crystal; system; functional; remark; result
reaction Co(tmeda)(C2H4)* → Co(tmeda)* + C2H4* on Co(0001); tmeda: tetramethylethylenediamine; rev-vdW-DF2; this method missed its lab check; activation energy from the adsorbed reactant 0.05 eV
reaction Ir(Me-amd)(CO)2* → Ir(CO)2* + Me-amd* on Ir(111) precovered with 5.0 C2H5 per nm²; 1.61 nm² cell, Me-amd: N,N'-dimethylacetamidinate; RPBE//rev-vdW-DF2; "the barrier may be far too high, as the path may not begin at the reactant's lowest pose; the saddle has no imaginary mode on a rigid slab; the saddle is mainly another motion than the bond's breaking; the reactant is unbound in this method, so this means little"; activation energy from the adsorbed reactant 2.29 eV
transfer of hfac from adsorbed Rh(hfac)(CO)2 to the Rh(100) surface to leave adsorbed Rh(CO)2; hfac: hexafluoroacetylacetonate; r2SCAN+rVV10//rev-vdW-DF2; "the same calculation in rev-vdW-DF2 missed its lab check; the saddle has no imaginary mode on a rigid slab; the barrier may be too low, as DFT didn't follow the whole path"; "activation energy from the adsorbed reactant 0.93 eV; energy of the activated complex relative to the reactant in the gas phase -4.27 eV"
decomposition of surface-bound NH3 to surface-bound NH2 and H on Mo(321) with 3.6 coadsorbed N(CH3)2 per nm²; in-plane cell area 1.11 nm²; r2SCAN+rVV10//rev-vdW-DF2; the same calculation in rev-vdW-DF2 missed its lab check on clean surfaces' barriers; "activation energy from the adsorbed reactant 0.65 eV; Ea,rev (from separately adsorbed products) 2.21 eV; transition-state destabilization relative to the clean surface, both energies referenced to the gas (positive = less stable) 0.52 eV"
the reaction Ru(CH2CHCHCH2)(PhEt)* → Ru(CH2CHCHCH2)* + PhEt* on Ru(0001); PhEt: ethylbenzene; optB88-vdW//rev-vdW-DF2; "the same calculation in rev-vdW-DF2 missed its lab check; a bond is so stretched that an adsorbate may be little more than its pieces"; activation energy from the adsorbed reactant 0.27 eV
the reaction MoO2Br2* → MoOBr2* + O* on Si-terminated Mo3Si(110) precovered with 5.9 I per nm²; 1.35 nm² cell; rev-vdW-DF2; "this method missed its lab check on clean surfaces' barriers; the layer rearranges into a higher form than its reference, and a lower one may exist"; "activation energy from the adsorbed reactant 0.40 eV; energy of the activated complex relative to the reactant in the gas phase -0.30 eV; transition-state destabilization relative to the clean surface, both energies referenced to the gas (positive = less stable) 2.31 eV"
the reaction SiF2I* → SiFI* + F* on Mo/Si-terminated tetragonal MoSi2(110); -; optB88-vdW//rev-vdW-DF2; the same calculation in rev-vdW-DF2 missed its lab check; activation energy from the adsorbed reactant 0.95 eV
reaction Al(dmap)I* → AlI* + dmap* on Al-terminated NiAl(100); dmap: 1-dimethylamino-2-propoxide; rev-vdW-DF2; "this method missed its lab check; the barrier may be far too high, as the path may not begin at the reactant's lowest pose; DFT didn't follow the whole path"; activation energy from the adsorbed reactant 0.72 eV
reaction Co(iPr-dad)2* → Co(iPr-dad)* + iPr-dad* on Si-terminated CoSi2(111) precovered with 2.0 N(CH3)2 per nm²; 1.49 nm² cell, iPr-dad: 1,4-diisopropyl-1,4-diazabutadiene; optB88-vdW//rev-vdW-DF2; "the same calculation in rev-vdW-DF2 missed its lab check on clean surfaces' barriers; the barrier may be too high, as the path starts above the reactants' lowest state; DFT didn't follow the whole path"; "activation energy from the adsorbed reactant 1.68 eV; energy of the activated complex relative to the reactant in the gas phase 0.18 eV"
dissociation of adsorbed HCl into adsorbed Cl and H on Al/Ru-terminated RuAl(110); -; optB88-vdW//rev-vdW-DF2; "the same calculation in rev-vdW-DF2 missed its lab check; the saddle is mainly another motion than the bond's breaking"; "activation energy from the adsorbed reactant 0.02 eV; energy of the activated complex relative to the reactant in the gas phase -0.40 eV"
surface reaction Al(CH3CH(CH2)CH3)2F(ads) → Al(CH3CH(CH2)CH3)2(ads) + F(ads) on Ni2Al3(10-11) with Al termination; -; RPBE//rev-vdW-DF2; -; "activation energy from the adsorbed reactant 0.62 eV; energy of the activated complex relative to the reactant in the gas phase -0.22 eV"
the reaction W(C6H6)2* → W(cyclo[CCHCHCHCHCH])(C6H6)* + H* on W(110); -; r2SCAN+rVV10//rev-vdW-DF2; the same calculation in rev-vdW-DF2 missed its lab check; "activation energy from the adsorbed reactant 0.58 eV; energy of the activated complex relative to the reactant in the gas phase -1.62 eV"